Task: estimate the HSE06 on r2SCAN geometries result for a metal with a share of the trapped electrons at an O vacancy (charge 0) in amorphous In-Ga-Zn oxide (In:Ga:Zn = 1:4:1) (remark: such values missed their lab check; a learned potential made the glass; some sites include a lasting rearrangement of the glass).
Answer: size of the quadrupole coupling C_Q of ⁷¹Ga (mean over 13 sites where that is Ga) 19.5 MHz, size of the quadrupole coupling C_Q of ⁷¹Ga (lowest of 13 sites where that is Ga) 9.4 MHz, size of the quadrupole coupling C_Q of ⁷¹Ga (highest of 13 sites where that is Ga) 33.2 MHz, scatter (1σ) of the size of the quadrupole coupling C_Q of ⁷¹Ga (over 13 sites where that is Ga) 7.8 MHz, size of the quadrupole coupling C_Q of ⁷¹Ga (mean over the 9 sites where it's bonded to 3 O) 22.0 MHz and size of the quadrupole coupling C_Q of ⁷¹Ga (mean over the 4 sites where it's bonded to 4 O) 13.8 MHz

Q: What does GGA-PBEsol give for one layer of pseudomorphic Cu on Rh(111) (remark: the added element's arrangement is assumed)?
A: The work function is 4.86 eV.

Task: estimate the r2SCAN meta-GGA result for N on O's site in amorphous In-Ga-Zn oxide (In:Ga:Zn = 2:1:1) (at an O site originally bonded to Ga at 1.83 Å, Ga at 1.88 Å, In at 2.12 Å) (remark: a learned potential made the glass; not checked against measurements, and a related check on crystals missed; a single hole may be bound too weakly; one site in one model).
Answer: effective correlation energy U -0.07 eV

Q: What does harmonic transition-state theory on rev-vdW-DF2 give for the reaction Ti(N(CH3)2)2Cl* + AlH(CH3)2Cl* → TiH(N(CH3)2)2Cl* + Al(CH3)2Cl* on Al-terminated Al3Ti(110) (remark: this method missed its lab check on barriers; only an estimate, as no saddle converged)?
A: The log10 of the forward rate constant in s⁻¹ (200 °C, per site at unit coverages) is 7.8, the log10 of the forward rate constant in s⁻¹ (300 °C, per site at unit coverages) is 8.5 and the log10 of the forward rate constant in s⁻¹ (400 °C, per site at unit coverages) is 9.1.